formula; space group; method; volume [Å³/atom]
Mn1 O2 S2 Sr2 Zn1; P3m1, no. 156; DFT (r2SCAN); 19.7